## near-interface V_O–F complex for SiO2 on Si0.75Ge0.25(001) pseudomorphically strained to Si, 0.3 Å from interface 1 on the Si0.75Ge0.25 side
DFT (r2SCAN) results
remark: one site in one model; not checked against measurements
binding energy (positive if bound) relative to interstitial F 8.4 Å into the Si0.75Ge0.25 (Fermi level at the VBM of Si0.75Ge0.25): 1.83 eV
binding energy (positive if bound) relative to interstitial F 8.4 Å into the Si0.75Ge0.25 (Fermi level at mid-gap of Si0.75Ge0.25): 1.83 eV
binding energy (positive if bound) relative to interstitial F 8.4 Å into the Si0.75Ge0.25 (Fermi level at the CBM of Si0.75Ge0.25): 1.70 eV

## amorphous indium zinc oxide with an atomic In:Zn ratio of 1:2, Zn atom (bonded to 4 O; to 5 O without the defect; 3.80 Å from the defect) at interstitial H (charge -1; as a hydroxyl; nearest metals Zn at 2.4 Å, Zn at 2.4 Å, In at 2.6 Å, In at 2.7 Å and Zn at 2.7 Å)
LAK on r²SCAN geometries results
remark: such values missed their lab check; a learned potential made the glass; it may ionize in a larger cell; metals trap two of the electrons, and in HSE06 such forms are almost never as stable as charge +1; includes a lasting rearrangement of the glass
quadrupole coupling C_Q of ⁶⁷Zn: 24.1 MHz

## bare (110) face of InP, C atom (bonded to 3 H and N; one of 6 alike) of intact adsorbed HfCp(NMe2)3, at a coverage of 0.68/nm²
PBEsol ΔSCF on r²SCAN+rVV10 geometries results
remark: not checked against measurements
core-level C 1s binding-energy shift (relative to C bonded to 3 H and N in gaseous HfCp(NMe2)3): 0.38 eV

## Pd2Si in P-62m, hexagonal, Pd-site Pt, most stable of the symmetry-inequivalent sites, chemical-potential limits from the pure elements or the onset of spontaneous vacancies, other compounds neglected
optB86b-vdW on r²SCAN geometries results
remark: not checked against measurements
solution energy (Pd-rich, Pt from bulk Pt): -0.08 eV
solution energy (Si-rich, Pt from bulk Pt): -1.09 eV